Calculated properties

Experiment gives unstrained CdSe (P63mc) a hole mass of 0.6 m_e (density-of-states). We ran DFT-r2SCAN on zinc-blende cadmium selenide in F-43m (+0.75% axial strain in the [111] direction) and found that its direction-averaged hole mass mh (harmonic mean) is 0.237 m_e, its E_strain is 0.228 meV per atom and its applied uniaxial stress (σ > 0 for tension) is 0.448 GPa.

When Ga2Al2BaO7 in P6_3/m (at a pressure of 1.5 GPa) is calculated with DFT-r2SCAN, the direction-averaged hole mass mh (harmonic mean) is 2.250 m_e.